Within GGA-PBEsol, AlGaInP3 (space group P3m1) is found to have a transverse speed of sound in a polycrystal of 3.306 km/s and an elastic Debye temperature of 391.5 K.

rhombohedral lanthanum aluminate (space group R-3c) was studied in GGA-PBE, where its transverse speed of sound in a polycrystal equals 3.142 km/s and its elastic Debye temperature equals 470.4 K.